DFT results

formula, case, theory, remark, energy of the transition state with respect to the separated reactants [eV], ΔE‡ (from the adsorbed state) [eV]
a-SiO2 (4.1 OH/nm²), "reaction [C2H3O2]* + TiCl4 → Cl* + [C2H3O2]TiCl3 at a full inhibitor layer of acetic acid (bound by AcOH + OH* → C2H3O2* + H2O; 3.4 per nm²), less one molecule per cell,, 1.45 nm² supercell", optB88-vdW//r2SCAN+rVV10, not checked against measurements; an unconfirmed saddle; one patch of a glass that a learned potential made; the slab has a lower form, 0.49, 1.33